Calculated properties

Compound & Symmetry & Functional & Average volume per atom [Å3/atom] \\
\hline
trigonal PdAu$_2$InSb & P3m1, #156 & DFT-LDA & 20.1 \\
rhombohedral SiSbH & R3m, #160 & rev-vdW-DF2 & 23.1 \\
monoclinic SrS$_2$ & C2/c, #15 & PBEsol+D3 & 24.2 \\
KLi2Bi & Pmmn & DFT (r2SCAN) & 29.1 \\